Q: What does GLLB-SC give for PbSrTi$_{2}$O$_{6}$ (P4mm) (+3% uniaxial deformation along [110])?
A: The theoretical smallest direct gap is 3.943 eV.

Task: estimate the GW (G₀W₀@PBE) result for cubic CsPbCl3 (Pm-3m) (+0.8% biaxial strain in the (111) plane).
Answer: theoretical smallest direct gap 3.165 eV

Q: What does HSE06@PBE give for ordered RbCl$_{0.75}$Br$_{0.25}$ (Pmmm)?
A: The theoretical smallest direct gap is 6.038 eV.

Q: What does GW (G₀W₀@PBE) give for InAlS$_{3}$ (P6$_{3}$/mmc)?
A: The theoretical smallest direct gap is 2.239 eV.